First-principles data

overlayer of OH on Si-terminated C49-TiSi2(021) (a < c < b setting), 1.36 nm² surface supercell / optB88-vdW//rev-vdW-DF2 (remark: not checked against measurements; the surface itself rearranges; lies above a mixture of thinner and denser layers in rev-vdW-DF2) / mean energy of formation per adsorbate from H2O(g) and H2(g) at 14.7 per nm²: -1.15 eV
OH adlayer on the Ni/Si-terminated NiSi(010) surface (b < a < c), 1.16 nm² surface supercell / rev-vdW-DF2 (remark: not checked against measurements; lies above a mixture of thinner and denser layers in rev-vdW-DF2) / mean energy of formation per adsorbate from H2O(g) and H2(g) at 3.5 per nm²: -1.32 eV / mean energy of formation per adsorbate from H2O(g) and H2(g) at 5.2 per nm²: -1.34 eV
an adlayer of TiCp on N/Ti-terminated TiN(100), 1.07 nm² cell / r2SCAN+rVV10//rev-vdW-DF2 (remark: not checked against measurements; may be too high, as it was run without spin) / average formation energy per adsorbed species at 2.8 per square nanometre, referred to solid titanium and the gases CH4 and H2: 4.87 eV / average formation energy per adsorbed species at 3.7 per square nanometre, referred to solid titanium and the gases CH4 and H2: 4.84 eV / average formation energy per adsorbed species at 4.7 per square nanometre, referred to solid titanium and the gases CH4 and H2: 5.31 eV
NH on Ru(10-11), 0.93 nm² surface supercell / optB88-vdW//rev-vdW-DF2 (remark: the surface itself rearranges; a forced packing, past saturation) / mean energy of formation per adsorbate from NH3(g) and H2(g) at 16.2 per nm²: 0.37 eV
atomic O adlayer on Si-terminated NbSi2(10-12), 1.53 nm² surface supercell / RPBE//rev-vdW-DF2 (remark: not checked against measurements) / mean reaction energy per adsorbate for forming the adlayer from O2(g), at 0.7 nm⁻²: -3.34 eV
atomic hydrogen overlayer on the silicon-terminated (210) face of TiSi (unit cell with b < c < a), 0.97 nm² surface supercell / rev-vdW-DF2 (remark: not checked against measurements) / mean reaction energy per adsorbate for forming the adlayer from H2(g), at 14.4 nm⁻²: -0.12 eV / mean reaction energy per adsorbate for forming the adlayer from H2(g), at 16.4 nm⁻²: -0.10 eV / mean reaction energy per adsorbate for forming the adlayer from H2(g), at 20.5 nm⁻²: -0.08 eV / mean reaction energy per adsorbate for forming the adlayer from H2(g), at 23.6 nm⁻²: -0.07 eV
CN(ads) on IrAl(110), mixed Al–Ir termination, 1.02 nm² surface supercell / optB88-vdW//rev-vdW-DF2 (remark: not checked against measurements) / coverage-dependent average formation energy per adsorbate, θ = 1.0 nm⁻², relative to CH4, NH3 and H2 in the gas phase: 2.06 eV / coverage-dependent average formation energy per adsorbate, θ = 2.0 nm⁻², relative to CH4, NH3 and H2 in the gas phase: 2.06 eV / coverage-dependent average formation energy per adsorbate, θ = 2.9 nm⁻², relative to CH4, NH3 and H2 in the gas phase: 2.02 eV / coverage-dependent average formation energy per adsorbate, θ = 3.9 nm⁻², relative to CH4, NH3 and H2 in the gas phase: 2.02 eV / coverage-dependent average formation energy per adsorbate, θ = 5.9 nm⁻², relative to CH4, NH3 and H2 in the gas phase: 2.09 eV / coverage-dependent average formation energy per adsorbate, θ = 6.8 nm⁻², relative to CH4, NH3 and H2 in the gas phase: 2.17 eV
N(CH3)2/RuSi(110), CsCl-type, Ru/Si-terminated surface, 0.97 nm² surface supercell / r2SCAN+rVV10//rev-vdW-DF2 (remark: not checked against measurements; the surface itself rearranges) / coverage-dependent average formation energy per adsorbate, θ = 6.2 nm⁻², relative to CH4, NH3 and H2 in the gas phase: 2.35 eV
atomic Cl adlayer on Si-terminated Mo3Si(110), 1.35 nm² surface supercell / rev-vdW-DF2 (remark: not checked against measurements; the surface itself rearranges; at best metastable in rev-vdW-DF2; may be far too high, as forms that rebuild the surface were set aside) / mean reaction energy per adsorbate for forming the adlayer from Cl2(g), at 13.3 nm⁻²: -1.35 eV
Al-terminated γ-TiAl(110) bearing a CH3CH(CH3)O adlayer, 1.37 nm² surface supercell / RPBE//rev-vdW-DF2 (remark: not checked against measurements) / coverage-dependent average formation energy per adsorbate, θ = 0.7 nm⁻², relative to CH4, H2O and H2 in the gas phase: 1.84 eV / coverage-dependent average formation energy per adsorbate, θ = 1.5 nm⁻², relative to CH4, H2O and H2 in the gas phase: 1.85 eV / coverage-dependent average formation energy per adsorbate, θ = 2.2 nm⁻², relative to CH4, H2O and H2 in the gas phase: 1.98 eV / coverage-dependent average formation energy per adsorbate, θ = 2.9 nm⁻², relative to CH4, H2O and H2 in the gas phase: 1.95 eV / coverage-dependent average formation energy per adsorbate, θ = 3.7 nm⁻², relative to CH4, H2O and H2 in the gas phase: 2.03 eV / coverage-dependent average formation energy per adsorbate, θ = 4.4 nm⁻², relative to CH4, H2O and H2 in the gas phase: 2.14 eV
adsorbed N(CH3)2 layer on Sc/Si-terminated ScSi(010) (lattice constants c < a < b), 1.16 nm² surface supercell / r2SCAN+rVV10//rev-vdW-DF2 (remark: not checked against measurements; the program warned about an electronic state) / coverage-dependent average formation energy per adsorbate, θ = 4.3 nm⁻², relative to CH4, NH3 and H2 in the gas phase: 0.96 eV / coverage-dependent average formation energy per adsorbate, θ = 6.0 nm⁻², relative to CH4, NH3 and H2 in the gas phase: 1.32 eV
atomic C adlayer on Si-terminated TaSi2(10-12), 1.53 nm² surface supercell / RPBE//rev-vdW-DF2 (remark: not checked against measurements; the surface itself rearranges) / mean energy of formation per adsorbate from CH4(g) and H2(g) at 0.7 per nm²: 2.26 eV / mean energy of formation per adsorbate from CH4(g) and H2(g) at 2.0 per nm²: 2.20 eV / mean energy of formation per adsorbate from CH4(g) and H2(g) at 3.9 per nm²: 2.21 eV / mean energy of formation per adsorbate from CH4(g) and H2(g) at 5.9 per nm²: 2.30 eV / mean energy of formation per adsorbate from CH4(g) and H2(g) at 10.5 per nm²: 2.48 eV
Al adatom overlayer on Mo(111), 1.2 nm² surface supercell / rev-vdW-DF2 (remark: not checked against measurements) / integral formation energy per adsorbate at 0.8 nm⁻², Al(s) reference: -1.38 eV / integral formation energy per adsorbate at 5.8 nm⁻², Al(s) reference: -1.41 eV / integral formation energy per adsorbate at 6.7 nm⁻², Al(s) reference: -1.36 eV / integral formation energy per adsorbate at 8.3 nm⁻², Al(s) reference: -1.24 eV / integral formation energy per adsorbate at 11.6 nm⁻², Al(s) reference: -1.05 eV / integral formation energy per adsorbate at 14.1 nm⁻², Al(s) reference: -0.96 eV
CH3C on W(110), 1.14 nm² surface supercell / optB88-vdW//rev-vdW-DF2 / mean energy of formation per adsorbate from CH4(g) and H2(g) at 0.9 per nm²: 0.48 eV / mean energy of formation per adsorbate from CH4(g) and H2(g) at 3.5 per nm²: 0.40 eV / mean energy of formation per adsorbate from CH4(g) and H2(g) at 5.3 per nm²: 0.63 eV / mean energy of formation per adsorbate from CH4(g) and H2(g) at 7.0 per nm²: 0.70 eV / mean energy of formation per adsorbate from CH4(g) and H2(g) at 8.8 per nm²: 0.91 eV / mean energy of formation per adsorbate from CH4(g) and H2(g) at 9.7 per nm²: 1.09 eV
an adlayer of atomic Si on Co/Si-terminated CoSi(100), 1.17 nm² cell / optB88-vdW//rev-vdW-DF2 (remark: not checked against measurements; at best metastable in rev-vdW-DF2) / mean energy of formation per adsorbate from SiH4(g) and H2(g) at 16.2 per nm²: -0.13 eV
N(CH3)2(ads) on HfN(100), mixed Hf–N termination, 1.03 nm² surface supercell / rev-vdW-DF2 (remark: not checked against measurements; the program warned about an electronic state) / coverage-dependent average formation energy per adsorbate, θ = 1.0 nm⁻², relative to CH4, NH3 and H2 in the gas phase: 0.61 eV / coverage-dependent average formation energy per adsorbate, θ = 1.9 nm⁻², relative to CH4, NH3 and H2 in the gas phase: 0.57 eV / coverage-dependent average formation energy per adsorbate, θ = 2.9 nm⁻², relative to CH4, NH3 and H2 in the gas phase: 0.52 eV / coverage-dependent average formation energy per adsorbate, θ = 3.9 nm⁻², relative to CH4, NH3 and H2 in the gas phase: 0.52 eV / coverage-dependent average formation energy per adsorbate, θ = 4.9 nm⁻², relative to CH4, NH3 and H2 in the gas phase: 0.55 eV / coverage-dependent average formation energy per adsorbate, θ = 5.8 nm⁻², relative to CH4, NH3 and H2 in the gas phase: 0.89 eV